First-principles data

Within r²SCAN, Ni3AgIn5 (space group I-4m2, tetragonal) is found to have a D_calc of 8.260 g/cc, a mean NN distance of 2.626 angstrom, a unit-cell edge length a of 4.330 angstrom, a lattice parameter c of 18.40 angstrom and an average distance from the Ni site to its 8 nearest neighbors of 2.653 angstrom.
Within rev-vdW-DF2, In2AlGa3Se6 (space group P-1, triclinic) (P-1-ordered, unlike-pair fraction 20%) is found to have a D_calc of 4.910 g/cc, a mean NN distance of 2.511 angstrom, a unit-cell edge length a of 7.739 angstrom, a unit-cell parameter b of 8.590 angstrom and a lattice parameter c of 10.78 angstrom.
ZrSn3Te8 (space group Cm, monoclinic) was studied in r2SCAN+D3(BJ), where its D_calc equals 6.284 g/cc, its mean NN distance equals 2.930 angstrom, its unit-cell edge length a equals 27.38 angstrom, its unit-cell parameter b equals 4.052 angstrom, its lattice parameter c equals 7.225 angstrom and its interaxial angle β in the conventional cell equals 104.5 °.
Within r²SCAN, TaPt6Pb (space group Cmmm, orthorhombic) (ordered Cmmm structure) is found to have a D_calc of 19.67 g/cc, a mean NN distance of 2.775 angstrom, a unit-cell edge length a of 5.720 angstrom, a unit-cell parameter b of 16.99 angstrom and a lattice parameter c of 8.123 angstrom.